[r2SCAN ΔSCF] a-InGaZnO4 obtained at a quenching rate of 3 K ps⁻¹, O atom (neighbours Zn at 2.06 Å (which has 4 O), In at 2.11 Å (6 O), In at 2.23 Å (6 O), In at 2.29 Å (6 O)), melt-quench model no. 8, without defects (remark: not checked against measurements; a learned potential made the glass): O 1s core-level binding energy shift relative to the O average in the defect-free film = -0.43 eV